Simulation summary

compound; system; functional; remark; result
Al(CH3)2/Ru(10-15); -; r²SCAN+rVV10//rev-vdW-DF2; "the same calculation in rev-vdW-DF2 missed its lab check; some starts fell apart, so it may be short-lived"; formation energy (against Al(s), CH4(g) and H2(g)) -1.65 eV
WF6 + SiCl4 → WClF5 + SiCl3F (gas-phase ligand exchange); -; PBE0-D3(BJ)//ωB97X-D3(BJ); not checked against measurements; activation enthalpy at 298 K (from separated reactants, singlet path) 137.6 kJ/mol
the reaction NO* → N* + O* on Ir(111) precovered with 9.7 O per nm²; 1.03 nm² cell; harmonic transition-state theory on optB88-vdW//rev-vdW-DF2; "the same calculation in rev-vdW-DF2 missed its lab check on clean surfaces' barriers; the layer rearranges into a higher form than its reference, and a lower one may exist; the barrier may be too high, as the path starts above the reactants' lowest state; the search may have missed a lower arrangement of the layer"; "log10 of the forward rate constant in s⁻¹ (200 °C) -11.4; log10 of the forward rate constant in s⁻¹ (300 °C) -7.3; log10 of the forward rate constant in s⁻¹ (400 °C) -4.4; log10 of the backward rate constant in s⁻¹ (300 °C, per site at unit coverages) 2.5"
cerium-doped HfO2 in the polar Pca2_1 phase, Ce on 6.25% of cation sites; film constrained in plane to the (001) net of the polar phase, biaxially strained by -1%, own lowest-energy orientation, alloy modeled by one Hf30Ce2O64 SQS; r²SCAN+rVV10; -; "effective coordination number of Ce 6.7; mean bond length of Ce 2.252 Å; effective coordination number of Hf 6.8; mean bond length of Hf 2.126 Å; effective coordination number of O 3.4; mean bond length of O 2.130 Å"
a shorted capacitor of polar (Pca21) Hf0.5Zr0.5O2 (111) between Ru(0001) electrodes; 6 cation planes thick, ordered alloy, hcp Ru strained to fit the film, abrupt single-domain model, polarization counted from cubic fluorite, with Y in place of all the outermost cations and 1/2 O removed for each outermost cation at its top interface, polarized away from the top interface, at the interface that the polarization points toward; r²SCAN+rVV10; not checked against measurements; "areal density of contacts from the film's O to the electrode's Ru 6.6 per nm²; shortest length of contacts from the film's O to the electrode's Ru 2.05 Å; mean length of contacts from the film's O to the electrode's Ru 2.09 Å; areal density of contacts from the film's Zr to the electrode's Ru 17.7 per nm²; shortest length of contacts from the film's Zr to the electrode's Ru 2.98 Å; mean length of contacts from the film's Zr to the electrode's Ru 3.42 Å"
bond scission of adsorbed CHNH2 that gives CHNH* and H* on nickel (111); -; RPBE//rev-vdW-DF2; not checked against measurements; reaction energy (each species adsorbed separately) -0.24 eV
gaseous FeCl2(CO)2; name: dicarbonyldichloroiron; B2GP-PLYP-D3(BJ)//ωB97X-D3(BJ); -; electronic energy of the triplet relative to the quintet 0.63 eV
non-crystalline InGaZnO4 carrying 6.9 OH per nm² of surface; "N atom (in a molecule with no bond to the surface; bonded to H and 2 Si; accepting an H bond from O, donating an H bond to O) of intact adsorbed SiMe3(NHSiMe3), adsorbate coverage of 0.86 per nm²"; r²SCAN ΔSCF on r²SCAN+rVV10 geometries; "its lab check passed, but had no case like this; one small patch, and a learned potential made the glass; the surface is metastable, as it has a lower form"; core-level N 1s binding energy (from the vacuum level of the adsorbate-free surface, calibrated to one measured line) 402.56 eV
Cu2O(100) with bridging OH at an areal density of 5.6/nm², standing in for copper's native oxide; MoF6 adsorbed, lateral cell area 1.43 nm², under 10 Pa of gas; transition-state theory on r²SCAN+rVV10; "not checked against measurements; a structure isn't fully relaxed; an electron probably moves on adsorption; the adsorbed molecule is an ion"; log10 of the equilibrium fractional coverage by the intact molecule, ignoring reactions (250 °C) 0.0
gaseous PH2Cl; name: chlorophosphine; B2GP-PLYP-D3(BJ)//ωB97X-D3(BJ); not checked against measurements; "adiabatic ionization energy 9.55 eV; adiabatic electron affinity 0.65 eV; anion vertical detachment energy 2.42 eV"
dissociative electron attachment to gas-phase CHF=CF forming CHFC⁻ + F; parent molecule: 1,2-difluorovinyl radical; B2GP-PLYP-D3(BJ)//ωB97X-D3(BJ); not checked against measurements; thermochemical threshold energy at 0 K 2.58 eV
Zr-site Al in an o-phase Hf0.5Zr0.5O2 capacitor with W(001) top and bottom electrodes; 8.0 Å into the orthorhombic Hf0.5Zr0.5O2 from the electrode's terminating plane at interface 2, site bound to 7 O atoms, 7.5×10¹³/cm²; LAK; "one site in one model; not checked against measurements"; formation energy at the electrode's Fermi level (against fcc Al and hcp Zr) 1.75 eV